The (Ga(Al)–La(Al)) defect complex in sapphire (Al₂O₃) (charge -2) was studied in r²SCAN (remark: such values missed their lab check), where its initial-state O 1s BE shift vs. pristine bulk (one atom, 3.0 Å from defect center) equals -1.68 eV, its initial-state O 1s BE shift vs. pristine bulk (one atom, 3.1 Å from defect center) equals -1.27 eV, its initial-state O 1s BE shift vs. pristine bulk (one atom, 3.3 Å from defect center) equals -0.38 eV, its initial-state O 1s core-level binding-energy shift relative to the perfect crystal (single atom 3.5 Å from the defect center, lower value of the 2 inequivalent sites at that distance) equals -1.50 eV, its initial-state O 1s core-level shift (CLS, binding-energy scale) from pristine bulk for one atom in the shell 3.5 Å from the defect center, higher in value of the shell's 2 site classes equals -0.99 eV and its initial-state O 1s BE shift vs. pristine bulk (one atom, 3.7 Å from defect center) equals -1.13 eV. The (B(Mg)–Li(Mg)) defect complex in MgO (charge 0, Cs symmetry, atom: the defect's Li, with 6 O and 1 B as neighbours) was studied in r²SCAN, where its highest local vibrational mode (LVM) frequency with only this atom allowed to move equals 459 cm⁻¹, its Einstein-oscillator wavenumber ν̃_E for one atom vibrating along its second-stiffest axis in an otherwise rigid lattice equals 429 cm⁻¹ and its Einstein-oscillator wavenumber ν̃_E for one atom vibrating along its axis of smallest force constant in an otherwise rigid lattice equals 337 cm⁻¹. Within ωB97M-V/C-PCM//B3LYP-D4, HO₂⁻ attack on the Ti-N bond of TiF₃-NHTi(OH)₃ in water, with the O-O bond of HO₂⁻ kept intact (cluster model of an oxidised Ti nitride surface) (3 further explicit waters, etchant at 1 mol/L, a path on which the metal first binds the new group) (remark: this method missed its lab check; includes the metal's uptake of water; the metal may hold too few waters; forms with a further bridge, which can be much lower, were left out) is found to have a ΔG(separated reactants → reactant complex) at 25 °C of -159.6 kJ mol⁻¹, a free energy of the Ti–O bond-forming transition state TS1 relative to the isolated reactants at 25 °C of -122.6 kJ mol⁻¹, a ΔG(INT1) at 25 °C relative to separated reactants (scissile bond intact, incoming non-water ligand coordinated to the metal) of -142.3 kJ mol⁻¹, a Gibbs free energy of the second transition state (H transfer) relative to the separated reactants at 25 °C of -126.1 kJ mol⁻¹, a ΔG of the second intermediate vs. separated reactants (bond intact, new ligand other than H2O on the metal, 25 °C) of -159.4 kJ mol⁻¹ and a ΔG‡ of TS3 (step with 2 H transfers) with respect to the separated reactants at 25 °C of -155.8 kJ mol⁻¹. Y(Ti) in rutile (TiO₂) (charge 0, spin 1/2, about C1 symmetry, nucleus: O with 3 Ti at 1.95 to 1.99 Å, 2.73 Å from the atom with the most spin) was studied in r²SCAN on HSE06 geometries (remark: in a test radical the isotropic part was over 25% off the all-electron value), where its isotropic ¹⁷O hyperfine constant A_iso equals -7.98 MHz and its ¹⁷O anisotropic HFCC A_aniso (A∥ = A_iso + 2A_aniso) equals -6.05 MHz. Within rev-vdW-DF2, the adsorbed Pt atom on suspended single-layer penta-PdSe₂ (remark: the same atoms are lower as another defect; depends on the cell's size; not checked against measurements) is found to have a binding energy of the free neutral atom to the sheet (positive if bound) of 4.14 eV. Within HSE, Er on Sc's site in ScAl7N8 (Cm) (an ordered alloy) is found to have an Er–N nearest-neighbour bond length for charge +1 of 2.11 angstrom, an off-center displacement of Er (charge state +1) of 0.13 angstrom, an Er–N nearest-neighbour bond length for charge 0 of 2.13 angstrom and an off-center displacement of Er (charge state 0) of 0.00 angstrom. Si on B's site next to a vacancy of B in BN (F-43m) (charge +1, spin 3/2, about Cs symmetry, nucleus: B with 4 N at 1.53 to 1.58 Å, 1.53 Å from the atom with the most spin) was studied in r²SCAN on HSE06 geometries, where its boron-11 quadrupole coupling constant (QCC) equals 0.29 MHz and its spin-up minus spin-down electron count in the atom's Voronoi cell equals -0.006 electrons. Within r²SCAN on r²SCAN+rVV10 geometries, an unsupported (101) thin film of I41/amd anatase TiO₂ with a thickness of 6 metal-atom layers (2×1 cell, bare, doped with 1 Al for Ti and 1 interstitial H per 39 Å² cell, dopants in the middle layers) (remark: not checked against measurements) is found to have a solution energy (taking up corundum and H2O and giving off rutile TiO2) of 0.127 eV per Al and an absolute change on doping in the vacuum-level difference between the two faces of 0.03 eV. An O atom (neighbours In at 2.06 Å (which has 5 O), In at 2.08 Å (5 O), In at 2.08 Å (5 O); 2.52 Å from the defect) at an O vacancy (charge +2; the missing O was bonded to 4 In; nearest metals In at 2.4 Å, In at 2.4 Å, In at 2.4 Å, In at 2.5 Å and In at 3.1 Å) in amorphous In₂O₃ (a-In₂O₃) was studied in HSE06 on r²SCAN geometries (remark: such values missed their lab check; a learned potential made the glass), where its oxygen-17 quadrupolar coupling C_Q equals 4.38 MHz and its EFG asymmetry parameter η equals 0.44. A surface W atom (bonded to 10 W, and to N of the adsorbate; 0.1 Å above the adsorbate-free surface's top heavy atom) beside intact adsorbed BuNH2 on bare W(110) (coverage 0.88 per nm²) was studied in PBEsol ΔSCF on r²SCAN+rVV10 geometries (remark: its lab check passed, but had no case like this), where its binding energy of the W 4f7/2 photoemission line (zero at the Fermi level, calibrated using one measured line) equals 31.32 eV and its XPS chemical shift of W 4f7/2 from the substrate component equals -0.07 eV. Within LAK on r²SCAN geometries, an In atom (neighbours O at 2.07, 2.12, 2.18 and 2.34 Å; nearest metal Ga at 3.28 Å; 2.12 Å from the defect) with the most spin in its sphere at an O vacancy with one H 2.6 Å away (charge 0; as H on metal; the missing O was bonded to 4 In; the metals nearest to the vacant site are In at 2.1 Å, In at 2.2 Å, In at 2.6 Å, In at 2.7 Å and Ga at 3.6 Å) in low-density a-InGaZnO₄ (ρ = 5.53 g/cm³) (remark: a learned potential made the glass; this form is never the stable one in HSE06) is found to have a s-channel spin population in the atom's projector augmented-wave sphere of 0.095 electrons, a p-electron spin moment of the atom within its PAW sphere of 0.090 electrons and an atomic d spin population ρd within the PAW radius of 0.005 electrons. Cleavage fracture on a (100) plane decorated with Cl_N substitutional defects in TiN (Fm3̄m) (2.79 Cl per nm² or 1 per 4 primitive cells of the plane, neutral cell, cut between atomic planes 2.12 Å apart, with Ti and N outermost on both sides) was studied in r²SCAN, where its rigid-body separation energy E_sep at a crack opening of 0.25 Å equals 0.390 J/m², its rigid-body separation energy E_sep at a crack opening of 0.37 Å equals 0.696 J/m², its rigid-body separation energy E_sep at a crack opening of 0.45 Å equals 0.904 J/m², its rigid-body separation energy E_sep at a crack opening of 0.65 Å equals 1.384 J/m², its rigid-body separation energy E_sep at a crack opening of 0.9 Å equals 1.837 J/m² and its rigid-body separation energy E_sep at a crack opening of 1.4 Å equals 2.357 J/m².